First-principles data

PBEsol predicts that Sr-substituted polar orthorhombic HfO2 with Sr on 3.12% of cation sites and 1.56% of the O sites vacant to compensate it (clamped to the polar phase's (001) plane at +1% biaxial strain, in its own lowest orientation, one quasi-random Hf31SrO63 cell) (remark: not checked against measurements) has a shortest edge of the pseudocubic cell of 5.001 Å, a middle edge of the pseudocubic cell of 5.073 Å and a longest edge of the pseudocubic cell of 5.292 Å.

HSE06 on r2SCAN geometries gives a Zn atom (bonded to 4 O; 3.75 Å from the defect) at an O vacancy (charge 0; the missing O was bonded to 1 Ga and 2 Zn; nearest metals Zn at 1.4 Å, Ga at 1.5 Å, Zn at 2.2 Å, Ga at 3.2 Å and Ga at 3.5 Å) in a-Ga-Zn-O (cation ratio Ga:Zn = 1:2) (remark: such values missed their lab check; a learned potential made the glass; the sign means little, as η is near 1) a quadrupole coupling C_Q of ⁶⁷Zn of -19.9 MHz.

r2SCAN on HSE06 geometries gives P on Al's site in α-Al2O3 [R-3c] (charge -3, spin 1/2, about C1 symmetry, nucleus: P with 2 O at 1.87 to 1.94 Å, part of the defect and with the most spin) (remark: this charge is never the stable one; the isotropic part lacks core polarization) an isotropic ³¹P hyperfine coupling a of 153 MHz and an axial ³¹P hyperfine coupling b (A∥ = a + 2b) of 259 MHz.

HSE06 + one-dimensional multiphonon theory predicts that a pair made of In at a substitutional site and B at a substitutional site in Si (net spin 1 μB at charge -1 and 0 μB at charge -2) (remark: the pair isn't bound at some charges; from an extrapolated curve; other routes probably dominate; such values missed their lab check badly, and real capture can be far faster) has a direct multiphonon capture cross-section at 300 K (hole capture at charge -2) of 3.1e-18 cm², a direct multiphonon capture cross-section at 150 K (hole capture at charge -2) of 3.5e-19 cm², a direct multiphonon capture cross-section at 450 K (hole capture at charge -2) of 1.9e-17 cm², a direct multiphonon capture coefficient at 300 K (hole capture at charge -2) of 4.8e-11 cm³/s and an activation energy of the capture cross-section near 300 K (hole capture at charge -2) of 0.11 eV.

optB88-vdW//rev-vdW-DF2 gives the dissociation of adsorbed NH3 into adsorbed NH2 and H on the Al/Ir-terminated IrAl(110) surface (remark: the same calculation in rev-vdW-DF2 missed its lab check) an activation barrier from the adsorbed reactant of 0.99 eV and an energy of the transition state relative to the gas-phase reactant of 0.10 eV.

RPBE + Boltzmann transport with electron-phonon scattering gives α-NbPd3 (remark: the same calculation in r2SCAN missed its lab check on Hall coefficients for a constant mean free path) an ordinary weak-field Hall coefficient at 295 K (negative if electron-like) (field along a) of 4.36 ×10⁻¹⁰ m³/C, an ordinary weak-field Hall coefficient at 295 K (negative if electron-like) (field along c) of 4.57 ×10⁻¹⁰ m³/C, an ordinary weak-field Hall coefficient at 295 K (negative if electron-like) (averaged over directions) of 4.43 ×10⁻¹⁰ m³/C and a phonon-limited Hall mobility at 295 K (from the means over directions) of 30 cm²/(V s).

optB86b-vdW on r2SCAN geometries gives W migration by the vacancy mechanism in TaC [Fm-3m] (on Ta's site, paired with a vacancy of Ta, rich limits set by the pure elements or spontaneous vacancies, ignoring other compounds) (remark: the same calculation in r2SCAN missed its lab check; diffusion in real samples may be far faster) an activation energy of diffusion with equilibrium vacancies (Ta-rich) of 8.06 eV and an activation energy of diffusion with equilibrium vacancies (C-rich) of 7.46 eV.

PBEsol + Landauer transport predicts that the B20 CoSi(001) / about 10 Å of melt-quenched TaN / B20 CoSi(001) junction (the lowest in energy of 3 small samples, listed from the bottom up, close-packed rows parallel) (remark: the same calculation in r2SCAN missed its lab check on sharp joins of pure metals; a learned potential made the glass; sensitive to the cell, as the crystal has few channels; its magnetic state is unsure) has a specific resistance of 56.0 fΩ m², a mean electron reflection probability of 80.7 % and a Landauer conductance per area of 0.01442 ×10¹⁵ S/m².

transition-state theory on r2SCAN+rVV10 predicts that RuO4 adsorbed on a full inhibitor layer of aniline (bound by aniline → C6H6N* + ½ H2; 1.9 per nm²), less one molecule per cell, on bare Ru(0001) (1.57 nm² cell, gas at 10 Pa) (remark: not checked against measurements; with estimated vibrations) has a log10 of the equilibrium fractional coverage by the intact molecule, ignoring reactions (250 °C) of 0.0.

r2SCAN+rVV10 gives a surface O atom (bonded to 2 Zr, and to Mo of the adsorbate; 0.2 Å below the adsorbate-free surface's top heavy atom) beside the adsorbed product of the step O-H* + MoO2Cl2 → O-MoO2Cl* + HCl on hydroxylated monoclinic ZrO2 (001) facet with 7.5 μ-OH groups per nm² (coverage 0.93 per nm²) (remark: the product may have lower forms) a shortest bond length O-Zr of 2.09 Å, a longest bond length O-Zr of 2.20 Å and a bond length O-Mo (to the adsorbate) of 1.97 Å.

r2SCAN on r2SCAN+rVV10 geometries gives a surface O atom (bonded to H and Si, and to B of the adsorbate; donating an H bond to O; 0.1 Å below the adsorbate-free surface's top heavy atom) beside intact adsorbed BCl3 on OH-terminated α-cristobalite SiO2(101) bearing 4.9 single Si–OH groups per square nanometer (coverage 0.61 per nm²) a Bader charge of O (ground state) of -1.55 e and a Bader charge of O (with the core hole, counting its charge) of -0.96 e.

HSE06 predicts that interstitial C in HfZrO4 [P-1] (an ordered alloy) (remark: a lower state may be missing; a charge may not be stable; this method missed its lab check on levels) has a zero phonon line (hole capture at charge +1) of 3.61 eV, a relaxation energy (hole capture at charge +1) of 1.70 eV, a mean phonon energy (hole capture at charge +1) of 84 meV, a lower bound on the Huang Rhys factor (hole capture at charge +1) of 20.3, a classical barrier to nonradiative capture (hole capture at charge +1) of 0.54 eV and an emission peak if radiative (hole capture at charge +1) of 1.91 eV.